Computed values

| crystal | case | theory | remark | substrate deformation energy E$_{def}$,sub [eV] | deformation energy of the adsorbate [eV] | adsorbate-slab interaction energy, excluding deformation energies [eV] | nonlocal dispersion component of E$_{ads}$ [eV] | adsorption ΔZPE [eV] | largest harmonic wavenumber of the adsorbed species [cm^-1] |
|---|---|---|---|---|---|---|---|---|---|
| F$_2$ adsorbed on the hydroxylated monoclinic HfO$_2$ (-111) surface (2.3 terminal OH/nm² and 2.3 bridging OH/nm²) | molecular adsorbate, areal density 0.76 nm⁻² | r²SCAN+rVV10 | at best metastable, as a reacted form is lower in r2SCAN+rVV10 | 0.03 | 0.07 | -0.35 | -0.11 | 0.01 | 732 |